Simulation summary

Calculations on a (100) slab of La3GeN (P4/mbm) (7.0 Å thick) with HSE06 yield a work function of 2.52 eV.
With PET-OMat-S (machine-learned potential), we obtain for Sr2Au2Ge3 (Cmcm) (remark: without LO-TO splitting) a highest zone-center phonon frequency of 243 cm-1.
Calculations on the (010) surface of Sc2S3 (C2/c) (5.4 Å film) with r²SCAN yield a surface energy of 0.58 J/m2.
With LDA, we obtain for a (010) slab of TlAgS (Pnma) (6.5 Å thick) a calculated band gap of 0.82 eV.
Calculations on the (100) surface of Au5Ag2Cu (I4/mmm) (4.0 Å film) with HISS (remark: doubtful: it includes the strain energy of another functional's geometry) yield a surface energy of 1.08 J/m2.
With r²SCAN, we obtain for a (010) slab of ZrHf2CN2 (Immm) (11.4 Å thick) a work function of 2.39 eV.
With r²SCAN, we obtain for a (110)-oriented film of NbTi2Sb (slab thickness of about 10 Å, indexed in the ordered cell, Sb atoms nearest the surface replaced with Bi) a work function of 4.18 eV.
With PBEsol, we obtain for Se_N (5-fold site) in low-pressure magnesium boron nitride (substitution level 1/24) a substitution energy of 1.57 eV.
With SevenNet-0+D3(BJ) (machine-learned potential), we obtain for Cu_Hg (site 3 of 3) in Zn3Hg3SeTe5 (Pm) (substitution level 1/6) a substitution energy of 0.21 eV.
Calculations on a two-dimensional structure of UNa2I6 (R-3) (layer number N = 1) with HSEsol yield an ionization energy of 7.34 eV.
Calculations on Tl2Co3O8 (C2/m) with r2SCAN+rVV10 yield a volume of 10.9 Å³/atom.
With r²SCAN, we obtain for Sn substituting for Ta in D022 TaPd3 (I4/mmm) (11.1% Sn) a lattice constant a of 3.910 Å, a lattice constant c of 7.992 Å, a mean distance from the doped site to its 12 nearest neighbours of 2.828 Å and a change in volume per atom of 0.598 %.
With HSEsol, we obtain for the (010) surface of LiMnF4 (P21/c) (4.6 Å film) a largest spin moment on one atom of 3.400 μB.
Calculations on Al_Co in AgCoY2 (P4/mmm) (substitution level 1/8) with r²SCAN (remark: doubtful) yield a net spin moment of the cell of 5.019 μB.
Calculations on AgTbTe2 (P-42_1m) with r²SCAN (remark: not the ground state) yield a volume of 30.2 Å³/atom.
Calculations on a (100) slab of Ni3CoFe2 (Cmmm) (6.9 Å thick) with r²SCAN yield a surface energy of 2.60 J/m2.
With r²SCAN, we obtain for Au4TiMg (P4/mmm) a formation energy of -0.46 eV/atom.
With HSE06, we obtain for Zn_Ge in AuLaGe (P-6m2) (substitution level 1/12) a density of states within about 0.4 eV of the Fermi level of 0.466 states/eV per atom.
With r²SCAN, we obtain for Ce_La in Ga5PdLa (P4/mmm) (substitution level 1/4) a substitution energy of -0.12 eV.
Calculations on Fe_Ge in zirconium germanate (ZrGeO4) (I4_1/a) (substitution level 1/8) with LDA yield a net spin moment of the cell of 4 μB and a largest spin moment on one atom of 3.190 μB.
Calculations on Zn_Ge (site 1 of 3) in Co6HfGe4Si2 (P312) (substitution level 1/12) with r2SCAN+rVV10 (remark: doubtful: the cells may differ in a second way, such as a distortion that only some of them made, so their differences needn't come from the stated change) yield a density of states within about 0.4 eV of the Fermi level of 0.508 states/eV per atom.
Calculations on GaIn2AlP3Sb (Pm) with PBEsol yield a hole mass (harmonic mean over directions) of 0.137 m_e, a shear modulus (Hill average) of 34.42 GPa, a Young's modulus (Hill average) of 88.04 GPa, a highest zone-centre vibration of the computed cell of 403.4 cm⁻¹, an energy of mixing from In3GaP3Sb and Al3GaP3Sb in the Amm2 structure of 4.604 meV/atom and a Poisson's ratio (Hill average) of 0.279.
With HSE06, we obtain for neutral Pt_Se (site 3 of 4) in a sheet of PtHf2Se4Te2 (27-atom supercell) a height between the outermost atoms of 3.442 Å, a mean outward shift of the defect site's first shell of neighbours of 0.003 Å and a largest shift of a host atom of 0.093 Å.
Calculations on Mn substituting for Co in SrVCoP2 (I-4m2) (1 in 5) with PBEsol yield a density of states within about 0.4 eV of the Fermi level of 0.826 states/eV per atom, a spin polarisation near the Fermi level of 4.90 %, a net spin moment of the cell of 0.536 μB and a largest spin moment on one atom of 1.574 μB.